1. Si-terminated MoSi2(10-11) slab (hexagonal bulk structure) with MoF5 adsorbed: optB88-vdW//rev-vdW-DF2 (remark: the same calculation in rev-vdW-DF2 missed its lab check; the surface itself rearranges) E_ad (negative = bound) -2.46 eV, ΔE_f (vs. Mo(s), HF(g), H2(g)) -3.50 eV